rev-vdW-DF2 run on hydroxylated (101) face of α-cristobalite SiO2 with 4.9 OH nm⁻² present as single silanols, band of the O-H stretch of OH bonded to Hf and Si (one mode per cell) at the reacting site before the step Hf-O-H* + InMe3 → Hf-O-InMe2* + CH4 (earlier: HfCl4 binds at O-H and loses Cl as HCl, then H2O replaces the grafted group's Cl with OH, releasing HCl (three times)), cell area 1.6 nm² (remark: not checked against measurements) finished: infrared intensity (per cell, field normal to the surface) = 14 km/mol